First-principles data

PBEsol predicts that NaAsSe2 [No. 160] has a bulk modulus B_0 of 45 GPa.
vdW-DF3-opt2 predicts that Rb2SeF4Br2 [No. 139] has a lowest optical phonon frequency at Γ (imaginary shown as negative) of -27.57 1/cm.